Simulation summary

crystal, space group, functional, result
Sn₂Au₆Sb, No. 12, DFT (r2SCAN), Fermi-level density of states g(EF) in the presence of SOC 0.33 per eV per atom
NiTaTe₂, No. 14, r2SCAN+rVV10, Fermi-level density of states g(EF) in the presence of SOC 0.44 per eV per atom
Pt₄MnLa₂Sb₃, No. 115, DFT (r2SCAN), Fermi-level density of states g(EF) in the presence of SOC 0.44 per eV per atom
Ir₃NdB₂, No. 191, DFT (r2SCAN), Fermi-level density of states g(EF) in the presence of SOC 0.39 per eV per atom
Zn₂MgSb₂, No. 164, DFT (r2SCAN), Fermi-level density of states g(EF) in the presence of SOC 0.12 per eV per atom
NiAsTe, Pmn21, DFT (r2SCAN), Fermi-level density of states g(EF) in the presence of SOC 0.56 per eV per atom
ZrNbIr6, P4/mmm, DFT (r2SCAN), Fermi-level density of states g(EF) in the presence of SOC 0.48 per eV per atom; atomisation energy per atom including spin-orbit effects 7.03 eV/atom
Pt₄La₂Ge₃P, No. 115, DFT (r2SCAN), Fermi-level density of states g(EF) in the presence of SOC 0.56 per eV per atom